{"formula": "Sc3RuPt2", "sg": "P4/mmm", "case": "(1 1 0) surface plane, 4.6 Å thick layer", "xc": "DFT-r2SCAN", "mean distance to the nearest neighbour [Å]": 2.625, "distance between the film's outermost nuclei [Å]": 2.364, "shortest distance between two atoms [Å]": 2.581}
{"formula": "Ti4GaAlN2", "sg": "P-6m2", "case": "(11-20) surface, 4.5 Å film", "xc": "DFT-r2SCAN", "mean distance to the nearest neighbour [Å]": 2.162, "distance between the film's outermost nuclei [Å]": 2.879, "shortest distance between two atoms [Å]": 1.929}
{"formula": "MgLaNi2P2", "sg": "P-3m1", "case": "(11-20) surface, 7.9 Å film", "xc": "DFT-r2SCAN", "mean distance to the nearest neighbour [Å]": 2.407, "distance between the film's outermost nuclei [Å]": 6.038, "shortest distance between two atoms [Å]": 2.229}
{"formula": "Y3Ru2Ni", "sg": "P4/mmm", "case": "(1 1 0) surface plane, 9.5 Å thick layer", "xc": "DFT-r2SCAN", "mean distance to the nearest neighbour [Å]": 2.807, "distance between the film's outermost nuclei [Å]": 7.280, "shortest distance between two atoms [Å]": 2.745}
{"formula": "Sr2Cu2CoO2S2", "sg": "I4/mmm", "case": "(1 0 0) surface plane, 7.6 Å thick layer", "xc": "DFT-PBEsol", "mean distance to the nearest neighbour [Å]": 2.176, "distance between the film's outermost nuclei [Å]": 6.724, "shortest distance between two atoms [Å]": 1.886}
{"formula": "ordered Cd0.8Hg0.2S0.8Te0.2", "sg": "Imm2", "case": "(0 1 0) surface plane, 8.5 Å thick layer", "xc": "DFT-HSE06", "mean distance to the nearest neighbour [Å]": 2.525, "distance between the film's outermost nuclei [Å]": 7.609, "shortest distance between two atoms [Å]": 2.479}
{"formula": "YbCuSb", "sg": "P63mc", "case": "(11-20) surface, 4.5 Å film", "xc": "DFT-PBEsol", "mean distance to the nearest neighbour [Å]": 2.682, "distance between the film's outermost nuclei [Å]": 2.756, "shortest distance between two atoms [Å]": 2.602}
{"formula": "KOsOBr4", "sg": "C2/m", "case": "freestanding sheet, thickness of 2 layers", "xc": "r2SCAN+D3(BJ)", "mean distance to the nearest neighbour [Å]": 2.430, "height between the outermost atoms [Å]": 9.867, "mean spacing of the layers [Å]": 6.269}
{"formula": "ScCoNiGe2", "sg": "I-4m2", "case": "(1 0 0) surface plane, 5.7 Å thick layer", "xc": "DFT-PBEsol", "mean distance to the nearest neighbour [Å]": 2.351, "distance between the film's outermost nuclei [Å]": 4.628, "shortest distance between two atoms [Å]": 2.196}
{"formula": "ordered Mg0.5Zn0.5Pd", "sg": "P4/mmm", "case": "(1 1 0) surface plane, 6.2 Å thick layer", "xc": "DFT-r2SCAN", "mean distance to the nearest neighbour [Å]": 2.621, "distance between the film's outermost nuclei [Å]": 4.467, "shortest distance between two atoms [Å]": 2.525}
{"formula": "CuTa2O6", "sg": "Imm2", "case": "(1 0 0) surface plane, 11.3 Å thick layer", "xc": "DFT-HSE06", "mean distance to the nearest neighbour [Å]": 1.904, "distance between the film's outermost nuclei [Å]": 10.92, "shortest distance between two atoms [Å]": 1.815}
{"formula": "double perovskite Ca2FeMoO6", "case": "(0 1 0) surface plane, 11.0 Å thick layer", "xc": "DFT-PBEsol", "mean distance to the nearest neighbour [Å]": 1.970, "distance between the film's outermost nuclei [Å]": 10.35, "shortest distance between two atoms [Å]": 1.794}
{"formula": "NpCl3", "sg": "P63/m", "case": "(0001) surface plane, 6.3 Å thick layer", "xc": "DFT-PBEsol", "mean distance to the nearest neighbour [Å]": 2.716, "distance between the film's outermost nuclei [Å]": 4.485, "shortest distance between two atoms [Å]": 2.674}
{"formula": "ordered In0.5Ga0.5S0.5Se0.5", "sg": "Pmn21", "case": "(1 0 0) surface plane, 9.7 Å thick layer", "xc": "DFT-PBEsol", "mean distance to the nearest neighbour [Å]": 2.389, "distance between the film's outermost nuclei [Å]": 8.259, "shortest distance between two atoms [Å]": 2.182}
{"formula": "ordered BaZnSi0.5Sn0.5", "sg": "P-6m2", "case": "(11-20) surface plane, 4.5 Å thick layer", "xc": "DFT-r2SCAN", "mean distance to the nearest neighbour [Å]": 2.709, "distance between the film's outermost nuclei [Å]": 2.712, "shortest distance between two atoms [Å]": 2.291}
{"formula": "MgCdZnS3", "sg": "P63mc", "case": "(10-10) surface, 10.3 Å film", "xc": "DFT-HSE06", "mean distance to the nearest neighbour [Å]": 2.338, "distance between the film's outermost nuclei [Å]": 9.896, "shortest distance between two atoms [Å]": 2.153}
{"formula": "Zr3ZnO", "sg": "Cmcm", "case": "(110) surface, 12.9 Å film", "xc": "DFT-r2SCAN", "mean distance to the nearest neighbour [Å]": 2.341, "distance between the film's outermost nuclei [Å]": 11.66, "shortest distance between two atoms [Å]": 2.120}
{"formula": "Sc2As", "sg": "P-62m", "case": "(10-10) surface plane, 6.3 Å thick layer", "xc": "DFT-r2SCAN", "mean distance to the nearest neighbour [Å]": 2.729, "distance between the film's outermost nuclei [Å]": 4.741, "shortest distance between two atoms [Å]": 2.684}
{"formula": "ordered Ta2W0.5Mo2.5", "sg": "P4/mmm", "case": "(1 1 0) surface plane, 4.5 Å thick layer", "xc": "DFT-r2SCAN", "mean distance to the nearest neighbour [Å]": 2.630, "distance between the film's outermost nuclei [Å]": 2.148, "shortest distance between two atoms [Å]": 2.555}
{"formula": "Ni3Ge", "sg": "Pmmn", "case": "(1 0 0) surface plane, 8.1 Å thick layer", "xc": "DFT-r2SCAN", "mean distance to the nearest neighbour [Å]": 2.429, "distance between the film's outermost nuclei [Å]": 6.234, "shortest distance between two atoms [Å]": 2.409}
{"formula": "AgBrCl", "sg": "Cm", "case": "freestanding sheet, thickness of 2 layers", "xc": "r2SCAN+D3(BJ)", "mean distance to the nearest neighbour [Å]": 2.514, "height between the outermost atoms [Å]": 8.734, "mean spacing of the layers [Å]": 5.719}
{"formula": "LaRuSn", "sg": "C2/m", "case": "(0 0 1) surface plane, 9.9 Å thick layer", "xc": "DFT-r2SCAN", "mean distance to the nearest neighbour [Å]": 2.505, "distance between the film's outermost nuclei [Å]": 8.239, "shortest distance between two atoms [Å]": 2.373}
{"formula": "Rb2NaIrCl6", "sg": "P-3m1", "case": "(11-20) surface, 7.0 Å film", "xc": "DFT-HSE06", "mean distance to the nearest neighbour [Å]": 2.567, "distance between the film's outermost nuclei [Å]": 6.498, "shortest distance between two atoms [Å]": 2.345}
{"formula": "UCuBi2", "sg": "P4/nmm", "case": "(1 0 0) surface plane, 6.8 Å thick layer", "xc": "DFT-PBEsol", "remark": "not the ground state", "mean distance to the nearest neighbour [Å]": 2.898, "distance between the film's outermost nuclei [Å]": 4.803, "shortest distance between two atoms [Å]": 2.670}
{"formula": "La5Sn2Ge", "sg": "Pbam", "case": "(0 1 0) surface plane, 12.7 Å thick layer", "xc": "DFT-r2SCAN", "mean distance to the nearest neighbour [Å]": 3.112, "distance between the film's outermost nuclei [Å]": 11.39, "shortest distance between two atoms [Å]": 2.993}
{"formula": "ordered Cd0.5Zn0.5S", "sg": "Cm", "case": "(0 1 0) surface plane, 7.9 Å thick layer", "xc": "DFT-HSE06", "mean distance to the nearest neighbour [Å]": 2.346, "distance between the film's outermost nuclei [Å]": 6.445, "shortest distance between two atoms [Å]": 2.266}
{"formula": "Pb4CdTe5", "sg": "C2/m", "case": "(1 0 0) surface plane, 11.6 Å thick layer", "xc": "DFT-HSE06", "mean distance to the nearest neighbour [Å]": 2.973, "distance between the film's outermost nuclei [Å]": 11.05, "shortest distance between two atoms [Å]": 2.757}
{"formula": "Ta3Ru", "sg": "Fm-3m", "case": "(1 1 0) surface plane, 4.5 Å thick layer", "xc": "DFT-r2SCAN", "mean distance to the nearest neighbour [Å]": 2.607, "distance between the film's outermost nuclei [Å]": 2.437, "shortest distance between two atoms [Å]": 2.562}
{"formula": "Y5RuIr4", "sg": "P4/mmm", "case": "(101) surface, 13.3 Å film", "xc": "DFT-r2SCAN", "mean distance to the nearest neighbour [Å]": 2.821, "distance between the film's outermost nuclei [Å]": 12.45, "shortest distance between two atoms [Å]": 2.617}
{"formula": "CuIn2AsSe2", "sg": "I-4m2", "case": "(1 0 0) surface plane, 4.2 Å thick layer", "xc": "DFT-r2SCAN", "mean distance to the nearest neighbour [Å]": 2.483, "distance between the film's outermost nuclei [Å]": 4.380, "shortest distance between two atoms [Å]": 2.393}
{"formula": "KGeVCl6", "sg": "P312", "case": "(11-20) surface plane, 6.5 Å thick layer", "xc": "DFT-HSE06", "mean distance to the nearest neighbour [Å]": 2.387, "distance between the film's outermost nuclei [Å]": 5.243, "shortest distance between two atoms [Å]": 2.228}
{"formula": "WRh5", "sg": "Amm2", "case": "(0 1 0) surface plane, 6.8 Å thick layer", "xc": "DFT-r2SCAN", "mean distance to the nearest neighbour [Å]": 2.580, "distance between the film's outermost nuclei [Å]": 5.496, "shortest distance between two atoms [Å]": 2.531}